{"compound": "monoclinic hafnia", "space_group": "P2₁/c", "system": "F_O–N_O pair, charge +1, spin 1/2, on the O site with 3 Hf at a mean 2.08 Å and the O site with 3 Hf at a mean 2.08 Å, about C1 symmetry, nucleus: Hf with 6 O at 2.04 to 2.23 Å and 1 N at 2.12 Å, 2.12 Å from the atom with the most spin", "method": "DD-PBE0 on HSE06 geometries", "remark": "this charge is never the stable one; the isotropic part lacks core polarization", "A_iso(¹⁷⁷Hf) [MHz]": -24.0, "axial hyperfine constant b of hafnium-177 with A∥ = a + 2b [MHz]": -0.82}
{"compound": "HZO", "space_group": "Pc", "system": "Si_Hf, polar orthorhombic phase, Hf and Zr in alternate (001) planes, charge +1, spin 1/2, about C1 symmetry, nucleus: Hf with 7 O at 2.04 to 2.22 Å, 2.04 Å from the atom with the most spin", "method": "HSE", "remark": "the isotropic part lacks core polarization", "A_iso(¹⁷⁷Hf) [MHz]": -26.7, "axial hyperfine constant b of hafnium-177 with A∥ = a + 2b [MHz]": 0.59}
{"compound": "hafnon (hafnium orthosilicate)", "system": "V_O–V_O pair, charge -3, spin 1/2, about C1 symmetry, nucleus: Hf with 6 O at 2.19 to 2.68 Å and 1 Hf at 3.06 Å, with the most spin", "method": "DD-PBE0 on HSE06 geometries", "remark": "hardly checked against measurements for such a metal; the orbital term is left out, and may be large; the isotropic part lacks core polarization", "A_iso(¹⁷⁷Hf) [MHz]": -40.1, "axial hyperfine constant b of hafnium-177 with A∥ = a + 2b [MHz]": -10.2}